Computed values

crystal & symmetry & functional & shortest Mn–Br bond length [Å] & shortest Hg–Br bond length [Å] & shortest Cs–Br bond length [Å] \\
\hline
Br$_{6}$Cs$_{2}$HgMn & Fm$\bar{3}$m, no. 225 & r2SCAN+U+rVV10 & 2.67 & 2.79 & 3.86 \\